BaLaPd$_2$P$_2$ (P-3m1), under an applied pressure of 6 GPa / WC / electronic density of states near the Fermi level (within about 0.2 eV) 0.265 states/eV per atom
Rh$_2$Cu$_3$ (I4/mmm) / HSE06 hybrid DFT / electronic density of states near the Fermi level (within about 0.2 eV) 0.488 states/eV per atom / electron spin polarization in an energy window around E$_F$ -42.95 % / highest spin moment of any atom 1.173 μ_B
Ba$_2$P (I4/mmm), cell parameters taken from Ba$_2$As / r2SCAN meta-GGA / electronic density of states near the Fermi level (within about 0.2 eV) 0.532 states/eV per atom
In$_4$NPAs$_2$ (R3m), uniaxial strain ε = -2% along [1-100] / DFT-LDA / electronic density of states near the Fermi level (within about 0.2 eV) 0.095 states/eV per atom / strain energy 2.135 meV/atom / applied uniaxial stress (σ > 0 for tension) -1.484 GPa
AuPt$_2$Zn (I-4m2), biaxially strained by -3% in the (001) plane, cell otherwise fixed / r2SCAN meta-GGA / electronic density of states near the Fermi level (within about 0.2 eV) 0.546 states/eV per atom / Fermi-surface average of v$_F$ 4.635 10⁵ m/s / strain energy 39.49 meV/atom / mean in-plane stress σ$_∥$ (positive = tensile) -14.87 GPa
SrCa2Tl2As4 (C2/m) / WC / electronic density of states near the Fermi level (within about 0.2 eV) 0.067 states/eV per atom
niggliite (PtSn), biaxially strained by +1.6% in the (11-20) plane, cell otherwise fixed / DFT (PBEsol) / electronic density of states near the Fermi level (within about 0.2 eV) 0.387 states/eV per atom / Fermi-surface average of v$_F$ 9.324 10⁵ m/s / strain energy 10.50 meV/atom / mean in-plane stress σ$_∥$ (positive = tensile) 4.996 GPa
Ti$_3$VCN$_3$ (Pmm2) / AM05 / electronic density of states near the Fermi level (within about 0.2 eV) 0.442 states/eV per atom
Zn$_3$CoN (P4/mmm), uniaxial [001] strain of +2%, laterally clamped / SCAN+rVV10 / electronic density of states near the Fermi level (within about 0.2 eV) 0.268 states/eV per atom / electron spin polarization in an energy window around E$_F$ -21.24 % / highest spin moment of any atom 0.899 μ_B / strain energy 4.843 meV/atom / applied uniaxial stress (σ > 0 for tension) 6.149 GPa
Sc2CoIn (P4/mmm), -1.5% biaxial strain in the (100) plane, other dimensions held / DFT (PBEsol) / electronic density of states near the Fermi level (within about 0.2 eV) 0.519 states/eV per atom / Fermi-surface average of v$_F$ 4.155 10⁵ m/s / electron spin polarization in an energy window around E$_F$ 5.84 % / highest spin moment of any atom 0.745 μ_B
Zr$_2$CuZn$_6$ (P6/mmm), cell parameters taken from Zr$_2$AgZn$_6$ / DFT (PBEsol) / electronic density of states near the Fermi level (within about 0.2 eV) 0.485 states/eV per atom
Pt$_3$Ge$_2$ (P-3m1) / GAM (remark: doubtful: the cells may differ in a second way, such as a distortion that only some of them made, so their differences needn't come from the stated change) / electronic density of states near the Fermi level (within about 0.2 eV) 0.454 states/eV per atom